HSEsol gives a 2D form of In2STe2 (remark: doubtful: this k-mesh is coarse for a metal) a work function of 5.60 eV. PBE gives goethite (FeHO2) (Pnma) a longest distance from Fe to its first shell of neighbours of 2.151 Å.